In3N2P [R3], neutral N-on-P antisite defect (site 2 of 2), 24-site supercell, all Δμ = 0 relative to the elemental phases | PET-MAD-S 1.6 (machine-learned potential) | E_form 0.01 eV
Al3NP2 [P63mc], neutral Al-on-P antisite (site 1 of 2), 48-atom cell, from the pure elements | r2SCAN meta-GGA (remark: doubtful) | E_form 4.14 eV
Ba3LaSn2O9 [P-3m1], neutral La-on-Ba antisite defect (site 2 of 2), 30-site supercell, all Δμ = 0 relative to the elemental phases | optB88-vdW (remark: doubtful: it includes the strain energy of another functional's geometry) | E_form -1.94 eV
Cr5S8 [C2/m], neutral N at an interstitial site, Cr-rich limit, 26-atom supercell | DFT (PBEsol) (remark: not the ground state) | E_form 1.96 eV
GaTaO4 [I4_1md], neutral Ta-on-Ga antisite defect, 48-site supercell, all Δμ = 0 relative to the elemental phases | HSE06 hybrid DFT | E_form -1.31 eV
Ag2P2O7 [C2/m], neutral missing O atom (site 3 of 3), 33-site supercell, all Δμ = 0 relative to the elemental phases | BLYP (remark: doubtful: it includes the strain energy of another functional's geometry) | E_form 1.52 eV
InGa5Al2Sb8 [P1], neutral missing Sb atom (site 2 of 8), 32-site supercell, all Δμ = 0 relative to the elemental phases | vdW-DF3-opt2 (remark: doubtful: it includes the strain energy of another functional's geometry) | E_form 1.87 eV
K3CoN6O12 [Fm-3], neutral O vacancy, 44-atom cell, from the pure elements | HSE06 hybrid DFT (remark: doubtful: it includes the strain energy of another functional's geometry) | E_form 2.14 eV
CdZn3O4 [Pm], neutral missing Zn atom (site 2 of 6), 32-site supercell, all Δμ = 0 relative to the elemental phases | DFT (PBEsol) | E_form 5.36 eV
Hf7C3 [R-3m], neutral missing Hf atom (site 2 of 4), Hf-rich limit, 30-atom supercell | optB86b-vdW (remark: doubtful: it includes the strain energy of another functional's geometry) | E_form 7.84 eV
Pt2S2SeTe [P2/m], neutral Se vacancy, 24-atom cell, from the pure elements | rVV10 | E_form 1.66 eV
Y2CoNiB2N2 [P-4m2], neutral Co self-interstitial, 32-site supercell, all Δμ = 0 relative to the elemental phases | DFT (PBEsol) | E_form 4.82 eV
VNbMo2O10 [P4mm], neutral missing O atom (next to 1 Mo and 1 Nb), 28-site supercell, all Δμ = 0 relative to the elemental phases | r2SCAN meta-GGA | E_form 5.18 eV
Ga2Al4P3As3 [Pm], neutral Ga-on-Al antisite defect (site 1 of 4), 24-site supercell, all Δμ = 0 relative to the elemental phases | r2SCAN meta-GGA | E_form 0.43 eV
V3Al [Fm-3m], neutral V vacancy (next to 8 V), 32-atom cell, V-rich | DFT-LDA | E_form 1.69 eV
Pb3SnS4 [Pmm2], neutral Sn interstitial, 32-atom cell, from the pure elements | r2SCAN meta-GGA | E_form 2.31 eV
Ti3WGeSi7 [P2], neutral missing Si atom (site 5 of 7), 36-site supercell, all Δμ = 0 relative to the elemental phases | r2SCAN meta-GGA | E_form 2.11 eV
Hg6SeTe5 [P2], neutral Te-on-Hg antisite defect (site 2 of 4), 24-site supercell, all Δμ = 0 relative to the elemental phases | DFT (PBEsol) | E_form 1.00 eV
Cs2CdS2 [Ibam], neutral S self-interstitial, 50-site supercell, all Δμ = 0 relative to the elemental phases | r2SCAN+D4 | E_form 0.15 eV
YScB4 [P6/mmm], neutral Y vacancy, 24-atom cell, from the pure elements | rev-vdW-DF2 (remark: doubtful: it includes the strain energy of another functional's geometry) | E_form 4.29 eV
SrRu2BGe2 [P4/mmm], neutral missing B atom, 24-site supercell, all Δμ = 0 relative to the elemental phases | HSE06 hybrid DFT (remark: doubtful: it includes the strain energy of another functional's geometry) | E_form -0.84 eV
Nb5Pt4Cu [P4/mmm], neutral Nb-on-Pt antisite defect (site 1 of 2), 40-site supercell, all Δμ = 0 relative to the elemental phases | r2SCAN meta-GGA (remark: doubtful) | E_form 2.41 eV
Ge6S3SeTe2 [Pm], neutral missing S atom (site 3 of 3), 24-site supercell, all Δμ = 0 relative to the elemental phases | DFT (PBEsol) | E_form 2.25 eV
Hf2TaMoSi2 [Pmn21], neutral Hf vacancy (9-fold site), 24-atom cell, from the pure elements | MACE-MPA-0 (machine-learned potential) | E_form 4.04 eV